Computed values

monoclinic MgCdSeTe (space group Cc), (010) surface, 13.2 Å film; TM; electron affinity 3.75 eV
rhombohedral Nb3Ti5C8 (space group R3m); r2SCAN+rVV10; density of states within about 0.4 eV of the Fermi level 0.252 states/eV per atom
monoclinic Ta5W5Mo2 (space group C2/m), neutral Ta vacancy (V(Ta)) (next to 2 Mo, 2 Ta and 4 W), 36-atom cell; r2SCAN+D3(BJ)-ATM; density of states within about 0.4 eV of the Fermi level 0.609 states/eV per atom
RhPdAs, slab model of the (100) surface, about 8 Å thick (on the ordered crystal's own axes); v2-sregTM; work function 4.64 eV
orthorhombic RbAu2PSe4 (space group I222), (010) surface, 4.0 Å film; GAM (remark: doubtful: it includes the strain energy of another functional's geometry); surface energy 0.09 J/m²
trigonal ordered SnS1.6Se0.4 (space group P-3m1), Br atom occupying a S lattice site (Br(S)) (site 3 of 4), 1 in 24; r2SCAN+rVV10 (remark: doubtful); substitution energy 0.19 eV
tetragonal Sc3RhGa2 (space group P4/mmm), (110) surface, 7.0 Å film; r2SCAN+D3(BJ)-ATM; surface energy 1.60 J/m²
Cd2HgZnTe4 (space group Pm), Cu substituting for Hg, 1 in 4; DFT-r2SCAN; lattice constant a 7.426 Å; lattice constant b 4.489 Å; lattice constant c 7.860 Å; mean distance from the doped site to its 4 nearest neighbours 2.589 Å; change in volume per atom -2.328 %
CsCl-type KF, (110) surface, 11.2 Å film; LAK; electron affinity 0.39 eV
tetragonal Ti2In5 (space group P4/mbm), Ta atom occupying a Ti lattice site (Ta(Ti)), 1 in 8; PET-OMat-S (machine-learned potential); substitution energy 0.77 eV
CdZn5Te6 (space group P-4m2), Li substituting for Zn (site 3 of 3), 1 in 10; TM (remark: doubtful: it includes the strain energy of another functional's geometry); substitution energy -0.18 eV
Pt2Cu (space group I4/mmm), (001) surface, 16.7 Å film; DFT-PBEsol; work function 5.81 eV
tetragonal YFe2SiP (space group I4mm), Pt atom occupying a Fe lattice site (Pt(Fe)), 1 in 10; PET-OMat-S (machine-learned potential); substitution energy -0.37 eV
tetragonal LaAgCuGe2 (space group I-4m2), neutral interstitial La (La(i)), 25-atom cell, from the pure elements; DFT (LDA) (remark: doubtful: it includes the strain energy of another functional's geometry); defect formation energy 3.00 eV
rhombohedral HfZrCrMn3 (space group R3m); TM (remark: doubtful: it includes the strain energy of another functional's geometry); energy of mixing from Zr2CrMn3 and Hf2CrMn3 in the R-3m structure 1.351 meV/atom
orthorhombic Nd2Cu2Cd (space group Cmmm); DFT-HSE06; calculated band gap 0.00 eV
rhombohedral ScInS2 (space group R-3m); PET-OMAD-S (machine-learned potential); shear modulus (Hill average) 29.18 GPa; Young's modulus (Hill average) 73.78 GPa; elastic constant C11 93.75 GPa; elastic constant C12 24.37 GPa; elastic constant C13 32.56 GPa; elastic constant C33 104.8 GPa
orthorhombic LaFeSi2 (space group Cmcm), (001) surface, 4.0 Å film; HSE12s; net moment 0.75 μB per atom
monoclinic ordered Zr0.25Ti1.75C (space group Pm), neutral Ti vacancy (V(Ti)) (site 5 of 5), 36-atom cell; DFT-r2SCAN; mean outward shift of the defect site's first shell of neighbours 0.101 Å; largest shift of a host atom 0.110 Å
Mg4YPt5 (space group P4/mmm); rev-vdW-DF2; density of states within about 0.2 eV of the Fermi level 0.251 states/eV per atom
Fe15Si (space group Pm-3m); r2SCAN+rVV10; density of states within about 0.4 eV of the Fermi level 0.602 states/eV per atom; spin polarisation near the Fermi level -44.20 %; largest spin moment on one atom 2.818 μB
orthorhombic PbS2 (space group Pnnm), (010) surface, 10.5 Å film; HISS (remark: doubtful: it includes the strain energy of another functional's geometry); surface energy 0.18 J/m²
AuPS2, neutral S antisite on the P site (S(P)) in a sheet, 32-atom cell; DFT-r2SCAN (remark: doubtful); electron affinity 5.29 eV
hexagonal Cr4InGeC2 (space group P-6m2), neutral Ge vacancy (V(Ge)), 32-atom cell, from the pure elements; DFT-PBEsol; defect formation energy 1.51 eV